Computed values

Q: What does HSE12 give for TiCu2Al (No. 123)?
A: The net spin moment is 0.26 μB/atom.